Simulation summary

## AgAl7 (Pmmm)
r2SCAN results
room-temperature resistivity: 4.9 uOhm cm

## LaLuCu2O2S2 (P4mm)
mBJ results
theoretical bandgap: 2.05 eV